DFT results

Mn3Lu electrode on Al2O3 / r²SCAN (remark: a learned potential made the glass; this method failed a lab check: effective work function on HfO₂) / effective work function 3.585 eV
Ti3Ru on amorphous HfO2 / r²SCAN (remark: a learned potential made the glass; this method failed a lab check: effective work function on HfO₂) / effective work function 3.606 eV
Al electrode on HfO2 / r²SCAN (remark: a learned potential made the glass; this method failed a lab check: effective work function on HfO₂) / effective work function 3.406 eV
Re3Mn electrode on Al2O3 / r²SCAN (remark: a learned potential made the glass; this method failed a lab check: effective work function on HfO₂) / effective work function 4.201 eV
AlCr on amorphous HfSiO4 / r²SCAN (remark: a learned potential made the glass; this method failed a lab check: effective work function on HfO₂) / effective work function 3.876 eV
RuSc on amorphous HfSiO4 / r²SCAN (remark: a learned potential made the glass; this method failed a lab check: effective work function on HfO₂) / effective work function 3.955 eV
crystalline Hf3TaN4 on amorphous HfO2 with 7 O/nm² between them / r²SCAN (remark: a learned potential made the glass; this method failed its lab check) / effective work function 4.028 eV
CaSc on amorphous HfO2 / r²SCAN (remark: a learned potential made the glass; this method failed a lab check: effective work function on HfO₂) / effective work function 3.315 eV
Co3Zr electrode on HfO2 / r²SCAN (remark: a learned potential made the glass; this method failed a lab check: effective work function on HfO₂) / effective work function 3.834 eV
MoRu on amorphous ZrO2 / r²SCAN (remark: a learned potential made the glass; this method failed a lab check: effective work function on HfO₂) / effective work function 4.155 eV
crystalline ScZrN2 electrode on HfO2, with 7 interfacial O atoms per nm² / r²SCAN (remark: a learned potential made the glass; this method failed its lab check) / effective work function 6.065 eV
crystalline Ta3TiN4 on amorphous HfO2 with 2 O/nm² between them / r²SCAN (remark: a learned potential made the glass; this method failed its lab check) / effective work function 4.184 eV
crystalline V3Zr electrode on HfO2, with 2 interfacial O atoms per nm² / r²SCAN (remark: a learned potential made the glass; this method failed its lab check) / effective work function 3.528 eV
crystalline Ta3HfN4 on amorphous ZrO2 with 7 O/nm² between them / r²SCAN (remark: a learned potential made the glass; this method failed its lab check) / effective work function 4.599 eV
W3Nb electrode on ZrO2 / r²SCAN (remark: a learned potential made the glass; this method failed a lab check: effective work function on HfO₂) / effective work function 4.034 eV
crystalline Ti3Mg electrode on HfO2, with 2 interfacial O atoms per nm² / r²SCAN (remark: a learned potential made the glass; this method failed its lab check) / effective work function 3.545 eV